Computed values

According to rev-vdW-DF2, an ordered monolayer of the phosphonic acid C11H23O3P (R-PO(OH)2 → RPO3H* + H*, R = undec-10-enyl, H* on a surface anion) on bare rutile TiO2(110) (remark: this kind of calculation missed its lab check; sensitive to the slab's thickness; at one density or more, not every molecule is bonded to the surface; at one density or more, protons moved, so the layer isn't quite the equation's product) has a surface density that minimises the energy per adsorbed molecule (2.61, 3.49 and 5.23 compared) of 2.61 molecules/nm². At the BEEF-vdW on rev-vdW-DF2 geometries level, an ordered monolayer of the aminosilane C14H16F17NSi (O-H* + R-SiMe2(NMe2) → O-SiMe2R* + HNMe2, R = 1H,1H,2H,2H-perfluorodecyl) on hydroxylated α-Al₂O₃(11̄02) with terminal and bridging OH densities of 4.1 and 4.1 nm⁻² respectively (remark: this kind of calculation missed its lab check) shows a molecular surface concentration (2.05 or 2.74, whichever has the lower energy per molecule) of 2.05 molecules/nm². At the r2SCAN+rVV10 on rev-vdW-DF2 geometries level, an ordered monolayer of the carboxylic acid C12H25NO2 (R-COOH → RCOO* + ½ H2, R = 11-aminoundecyl) on bare Ni(111) (remark: this kind of calculation missed its lab check) shows a surface density that minimises the energy per adsorbed molecule (3.85, 4.81 and 5.5 compared) of 4.81 molecules/nm². At the rev-vdW-DF2 level, an ordered monolayer of the aminosilane C16H34F3NSi (O-H* + R-SiMe2(NMe2) → O-SiMe2R* + HNMe2, R = 12,12,12-trifluorododecyl) on 4H-SiC(0001), with one OH on each top Si atom (remark: this kind of calculation missed its lab check; on the hexagonally stacked one of this polytype's two terraces; at one density or more, the reference surface relaxed to a lower form) shows a surface density that minimises the energy per adsorbed molecule (2.04, 2.44 and 3.05 compared) of 2.04 molecules/nm².